Relaxed structures from a DFT study of these cases:
- bulk wurtzite Al0.67Sc0.33N; ordered alloy with zigzag chains of the rarer cation, stress-free
- bulk fcc Au; stress-free
- a shorted capacitor of wurtzite Al0.67Sc0.33N (0001) between Au(001) electrodes; 8 cation planes thick, ordered alloy with zigzag chains of the rarer cation, fcc Au strained to fit the film, abrupt single-domain model

They can include metastable forms, forms that only their symmetry keeps from distorting, and reference structures, such as a clean host or a free molecule. Many lattices were held, and may come from another functional. Learned potentials proposed many of the starting structures, and made any amorphous part.

A periodic stack of film and electrode (48 Al, 50 Au, 72 N and 24 Sc atoms), relaxed in r2SCAN+rVV10 with its third lattice vector free:
194
Lattice="5.6364 0 0 -2.8182 14.7152 0 -0.5065 6.8446 30.8043" pbc="T T T"
N 2.851 1.795 1.839
N 0.025 3.139 1.803
N 0.024 6.682 1.799
N 2.847 8.028 1.829
N 2.891 11.63 1.858
N 0.076 12.903 1.859
N 2.602 4.911 1.974
N -0.198 9.796 2.037
N 2.623 14.738 2.042
Sc 4.688 4.911 2.289
Sc 1.902 9.833 2.279
Sc -0.912 14.701 2.28
Al 4.63 1.7 2.412
Al 1.8 3.237 2.393
Al 1.798 6.586 2.39
Al -1.01 8.121 2.405
Al -0.979 11.481 2.43
Al 1.84 13.052 2.434
N 4.551 1.801 4.294
N 1.727 3.135 4.283
N 1.725 6.687 4.279
N -1.089 8.018 4.288
N -1.065 11.588 4.313
N 1.754 12.945 4.316
N 4.775 4.91 4.48
N 1.977 9.817 4.486
N -0.839 14.717 4.488
Sc 2.69 4.912 4.774
Sc -0.112 9.799 4.757
Sc 2.708 14.734 4.759
Al 2.773 1.69 4.864
Al -0.047 3.238 4.874
Al -0.049 6.584 4.871
Al 2.771 8.13 4.863
Al 2.788 11.493 4.879
Al -0.03 13.039 4.879
N 2.849 1.793 6.752
N 0.031 3.135 6.759
N 0.031 6.687 6.756
N 2.848 8.028 6.751
N 2.855 11.593 6.765
N 0.037 12.939 6.765
N 2.616 4.911 6.956
N -0.197 9.809 6.952
N 2.622 14.725 6.956
Sc 4.703 4.911 7.243
Sc 1.89 9.813 7.232
Sc -0.926 14.722 7.229
Al 4.627 1.688 7.333
Al 1.809 3.231 7.338
Al 1.807 6.591 7.337
Al -1.01 8.133 7.333
Al -1.001 11.491 7.335
Al 1.817 13.041 7.333
N 1.734 3.129 9.22
N 1.732 6.691 9.219
N -1.087 8.031 9.216
N -1.078 11.591 9.219
N 1.739 12.939 9.219
N 1.732 16.503 9.216
N 4.781 4.91 9.44
N 1.966 9.813 9.437
N -0.85 14.719 9.433
Sc 2.687 4.911 9.711
Sc -0.127 9.81 9.709
Sc 2.693 14.721 9.698
Al -0.042 3.222 9.801
Al -0.043 6.598 9.805
Al 2.777 8.126 9.804
Al 2.781 11.5 9.799
Al -0.038 13.032 9.799
Al -0.041 16.405 9.802
N 0.044 3.115 11.68
N 0.042 6.705 11.685
N 2.861 8.02 11.685
N 2.863 11.606 11.68
N 0.042 12.927 11.682
N 0.042 16.51 11.684
N 2.613 4.912 11.917
N -0.204 9.811 11.921
N 2.617 14.719 11.906
Sc 4.726 4.909 12.131
Sc 1.91 9.815 12.135
Sc -0.915 14.717 12.138
Al 1.81 3.218 12.281
Al 1.807 6.603 12.29
Al -1.012 8.12 12.291
Al -1.008 11.505 12.282
Al 1.812 13.029 12.275
Al 1.813 16.408 12.277
N 1.726 6.713 14.181
N -1.093 8.01 14.182
N -1.085 11.614 14.171
N 1.734 12.922 14.161
N 1.736 16.518 14.162
N -1.084 17.827 14.169
N 4.82 4.908 14.291
N 2.002 9.818 14.301
N -0.827 14.719 14.32
Sc 2.73 4.913 14.553
Sc -0.091 9.811 14.551
Sc 2.713 14.719 14.569
Al 2.774 11.483 14.747
Al -0.038 13.052 14.741
Al -0.039 16.387 14.736
Al -2.861 17.962 14.741
Al -0.05 6.567 14.759
Al 2.767 8.154 14.762
N 0.022 12.952 16.644
N 0.022 16.485 16.636
N -2.797 17.859 16.648
N 2.635 4.905 16.684
N 0 6.672 16.671
N 2.815 8.05 16.675
N -0.187 9.817 16.681
N 2.837 11.594 16.655
N 2.615 14.724 16.718
Al -0.983 11.455 17.146
Al -0.982 17.983 17.143
Al 1.816 6.535 17.167
Al -1.003 8.186 17.161
Al 1.809 13.078 17.217
Sc -0.961 14.721 17.17
Al 1.813 16.372 17.196
Sc 4.652 4.893 17.273
Sc 1.833 9.836 17.26
Au 1.281 5.899 19.643
Au 4.123 8.806 19.648
Au 1.31 11.724 19.616
Au 1.297 14.611 19.585
Au 1.314 17.547 19.581
Au -1.493 17.609 19.635
Au -1.499 11.701 19.654
Au 4.083 5.951 19.782
Au 1.287 8.769 19.798
Au -1.517 14.616 19.828
Au -2.921 19.083 21.736
Au 2.699 10.26 21.825
Au -0.108 13.158 21.844
Au 2.687 13.159 21.832
Au -0.11 16.136 21.784
Au 2.688 16.144 21.774
Au -0.104 19.076 21.751
Au -0.128 7.323 21.882
Au 2.688 7.324 21.882
Au -0.122 10.262 21.858
Au -1.51 17.63 23.837
Au 1.305 17.6 23.834
Au 1.29 5.822 23.877
Au 4.116 5.799 23.877
Au 4.099 8.73 23.929
Au 1.279 8.761 23.947
Au -1.563 11.732 23.892
Au 1.277 11.737 23.922
Au -1.554 14.743 23.869
Au 1.27 14.703 23.871
Au -0.2 10.239 25.922
Au -0.211 13.278 25.906
Au -2.92 19.061 25.919
Au 2.709 7.213 25.998
Au 2.697 10.213 25.969
Au 2.693 13.3 25.952
Au -0.118 16.196 26.037
Au 2.697 16.214 25.992
Au -0.094 19.05 25.956
Au -0.101 7.239 26.08
Au 1.245 11.781 27.799
Au 3.976 8.559 28.066
Au 1.138 9.112 28.118
Au 4.07 11.75 28.118
Au 1.14 14.456 28.111
Au -1.655 14.914 28.07
Au -1.523 18.14 28.124
Au 1.386 20.121 28.108
Au 1.385 6.371 28.314
Au 1.304 17.203 28.273
N 4.026 8.642 30.199
N 1.211 9.939 30.176
N 1.207 13.574 30.161
N -1.614 14.868 30.199
N -1.557 18.413 30.24
N 1.263 19.814 30.228
N -1.367 11.755 30.381
N 1.483 6.81 30.547
N 1.476 16.704 30.528
Sc 5.034 6.883 30.641
Sc 2.181 11.758 30.576
Sc -0.605 16.627 30.634
Al -0.569 10.089 30.708
Al -0.569 13.422 30.705
Al 2.258 15.002 30.747
Al 2.265 8.512 30.759
Al 2.302 18.365 30.781
Al -0.512 19.858 30.784
